The (001) surface of RbPO3 (P21/c) (12.0 Å film) was studied in r2SCAN, where its surface energy equals 0.26 J m⁻².
The (110) surface of NbNi (P4/mmm) (3.8 Å film) was studied in HISS+SOC (remark: doubtful: it includes the strain energy of another functional's geometry), where its surface energy equals 2.26 J m⁻².
Within HSE06, B2La2N3Ni2Y(100) (I4/mmm) (7.3 Å film) is found to have a DOS near EF (about ±0.2 eV) of 0.338 states/eV per atom.
The (010) surface of K2HgTe2 (C2/m) (3.5 Å film) was studied in LDA, where its conduction band minimum below the vacuum level equals 3.06 eV.
Within r2SCAN-L, Ag3LaZn2 (P63/mmc) is found to have a calculated bandgap of 0.00 eV.
Within r2SCAN, the (110) surface of Heusler YCu2In (Fm-3m) (6.9 Å film) is found to have a calculated bandgap of 0.00 eV.
Bi2RhY(100) (P4/nmm) (4.5 Å film) was studied in PET-MAD-S 1.6 (machine-learned potential), where its surface energy equals 0.57 J m⁻².
A Bi_{Sb} center in Hf6InSb (Pm-3) (1 in 4) was studied in WC (remark: doubtful: it includes the strain energy of another functional's geometry), where its ΔE_sub equals 0.80 eV.
Within GW (G0W0@r2SCAN), O8Se3Te (Pm) is found to have a calculated bandgap of 5.17 eV.
Within HSE06, a Ga_{P}[0] center (next to 3 B) in B3GaN2P2 (Cm) (32-atom cell) is found to have a DOS near EF (about ±0.4 eV) of 0.036 states/eV per atom.
Within LDA, C3GeSi3Sn(010) (Amm2) (17.2 Å film) (remark: doubtful: it includes the strain energy of another functional's geometry) is found to have a surface energy of 1.52 J m⁻².
A neutral Se vacancy (site 3 of 3) in In4Ga2Te3Se3 (P3m1) (36-atom cell, from the pure elements) was studied in r2SCAN-L (remark: doubtful: it includes the strain energy of another functional's geometry), where its E_form equals 2.55 eV.
Mg5Zn(110) (P4/mmm) (4.5 Å film) was studied in PBEsol, where its WF equals 3.60 eV.
Sb substituting for Se (site 2 of 2) in SeO2 (Pmc21) (1 in 8) was studied in HSE03, where its calculated maximum gap around the Fermi energy equals 1.966 eV, its calculated HOMO-LUMO gap equals 1.209 eV, its net spin magnetic moment per cell equals 1 μ_B and its max. atomic spin moment ms equals 0.334 μ_B.
An O_{i}[0] center in In3Sc12Ti (P4/mmm) (32-atom cell) was studied in BEEF-vdW, where its DOS near EF (about ±0.4 eV) equals 1.369 states/eV per atom.
Within HSE06, Ca2Pd3Sb(10-10) (P63/mmc) (9.7 Å film) (remark: doubtful: it includes the strain energy of another functional's geometry) is found to have a surface energy of 0.92 J m⁻².